Compound  Case  Functional  Remark  Conduction band minimum below the vacuum level [eV]
ScSbSTe2  2D sheet  PBE  doubtful  3.36